r²SCAN gives Mg2Ni6N (space group Fm-3m) an unscreened Drude plasma frequency ħω_p of 2.50 eV, a lowest plasmon energy of 13.46 eV, a −ε1/ε2 at 633 nm of 0.18, a solar-weighted absorptance of an optically thick sample of 43 %, a light transmittance τv of a 10 nm layer of 37 % and an absorptive part ε2 of the interband dielectric function averaged from 800 to 2500 nm of 50.
r²SCAN predicts that CaCu2Au4 (space group I4/mmm) has an unsigned quadrupole coupling constant (QCC) of Cu of 2.27 MHz and a maximum copper nuclear quadrupole resonance (NQR) frequency of 1.13 MHz.
r²SCAN predicts that ThAu2Si2 (space group I4/mmm) has an absorptive part ε2 of the interband dielectric function averaged from 800 to 2500 nm of 26.
HSE predicts that ZnNiO(AsO4) (space group Pnma) has a largest sphere-integrated Ni moment magnitude of 1.00 μ_B and a largest sphere-integrated O moment magnitude of 0.15 μ_B.